According to HSE, Ba4H6O (space group P63mc) (wavelength: 589) has a real part of the complex refractive index at 589 nm from HSE06 bands of 1.92 and a HSE06 birefringence at 589 nm of 0.015.